r2SCAN+D3(BJ) predicts that BaMnAs [P4/nmm] (remark: doubtful: it relaxed to a cell whose proportions differ from the given one's by over 8%) has a net magnetic moment μ of 1.32 Bohr magnetons per atom.
DFT (LDA) predicts that FeAuF6 [R-3] has a net magnetic moment μ of 0.38 Bohr magnetons per atom.
PBEsol+SOC gives CuBi2CrO6 [C2/m] a net magnetic moment μ of 0.24 Bohr magnetons per atom.
DFT-PBEsol gives Cr₂GaC (chromium gallium carbide) [C2/m] a net magnetic moment μ of 0.38 Bohr magnetons per atom.